Simulation summary

When Pb₃CaGe₂O₈ (C2, #5) (+0.5% [010] uniaxial strain) is calculated with r²SCAN+SOC, the m_e* is 1.24 mₑ.

When cubic perovskite NiAgF₃ is calculated with DFT-r2SCAN, the m_e* is 0.46 mₑ.